First-principles data

Within DFT (r2SCAN), InAs(110) contacted by Er is found to have an interfacial energy of -3.68 J/m^2.